Computed values

CuGaSi2O6 (space group R3) (+1% biaxial strain in the (0001) plane) was studied in HSE06, where its a-axis lattice constant equals 4.792 Å, its lattice parameter c equals 13.57 Å, its density equals 5.268 g cm⁻³, its mean nearest-neighbour distance equals 1.815 Å, its minimum first-shell distance around Ga equals 1.942 Å and its maximum first-shell Ga–neighbour separation r_max equals 2.148 Å.
BaBiO3 (space group No. 221) (at 4 GPa) was studied in LDA, where its N(E) within ~0.2 eV of EF equals 0.151 states/eV per atom.